We ran r²SCAN on Zr6C2N (P-31m) and found that its calculated band gap is 0.00 eV.